We ran DFT (PBEsol) on YSc6N7 (C2/m, #12) (+2% biaxial (010) strain at constant perpendicular cell length) and found that its E_strained − E_unstrained is 13.77 meV per atom and its average of the two in-plane principal stresses (tension taken as positive) is 9.325 GPa.
When NbZrGe2O8 (P-4m2, #115) (pressurized to 3 GPa) is calculated with DFT (PBEsol) (remark: doubtful), the DOS near EF (about ±0.4 eV) is 0.175 states/eV per atom.
When ordered Si0.5Sn0.5 (Cm, #8) is calculated with r2SCAN+rVV10 (remark: doubtful: the gap is so narrow that the bands may be crossed or inverted), the theoretical E_gap is 0.08 eV.
When WMoN2 (Pmm2) (+1.5% shear strain between [001] and [100]) is calculated with r2SCAN meta-GGA, the DOS near EF (about ±0.2 eV) is 0.506 states/eV per atom.
When RuNi (R-3m) is calculated with revTPSS, the DOS near EF (about ±0.2 eV) is 1.205 states/eV per atom and the mean Fermi velocity ⟨vF⟩ is 3.968 10⁵ m/s.
When Cr2OTeCl2 (Pmm2, #25) is calculated with DFT (PBE), the DOS near EF (about ±0.2 eV) is 0.549 states/eV per atom, the spin polarisation of the electronic states near the Fermi level is 91.70 % and the max. atomic spin moment ms is 4.041 μB.
We ran DFT-LDA on Pt2Ga (P-62m, #189) and found that its DOS near EF (about ±0.2 eV) is 0.479 states/eV per atom.
We ran B3LYP on In5GaN6 (P3m1, #156) and found that its theoretical min. direct gap is 1.135 eV.
When Hg2HfSe4 (I-4, #82) is calculated with RPBE, the bulk elastic modulus is 17 GPa.
When Tb2Cr2Fe9Rh6 (R-3m, #166) is calculated with DFT (PBE), the ΔEf is -0.10 eV/atom.
When a freestanding sheet of ordered WSe1.5S0.5 (+3% uniaxial strain along the shortest lattice vector, other dimensions fixed) is calculated with DFT (PBE), the ⟨dNN⟩ is 2.484 Å, the thickness excluding van der Waals radii is 3.417 Å, the minimum first-shell distance around W is 2.411 Å and the longest W bond length in the first coordination shell is 2.573 Å.
We ran Stillinger-Weber (force field) on wurtzite ZnS and found that its lowest zone-centre optic mode frequency (negative when imaginary) is 84.92 cm-1.
We ran DFT (PBEsol) on CrTaC2 (R-3m, #166) (FM spin arrangement) and found that its ΔEf is -0.24 eV/atom.
When MnRuCo2Pt2Ni2 (P4/mmm, #123) (under biaxial strain of -2.4% in the (001) plane) is calculated with DFT (PBE), the DOS near EF (about ±0.4 eV) is 1.112 states/eV per atom, the spin polarisation of the electronic states near the Fermi level is -4.82 %, the max. atomic spin moment ms is 3.332 μB, the E_strained − E_unstrained is 13.25 meV per atom and the average of the two in-plane principal stresses (tension taken as positive) is -7.316 GPa.
When GaVS2Se2 (Pm, #6) is calculated with DFT-LDA, the DOS near EF (about ±0.2 eV) is 0.515 states/eV per atom and the max. atomic spin moment ms is 0.000 μB.
When PbCdSe2 (R3m, #160) is calculated with DFT (PBEsol), the lattice constant a is 4.336 Å, the lattice parameter c is 24.25 Å, the mass per unit volume is 6.026 g cm⁻³, the ⟨dNN⟩ is 2.708 Å, the minimum first-shell distance around Se is 2.635 Å and the longest Se bond length in the first coordination shell is 2.864 Å.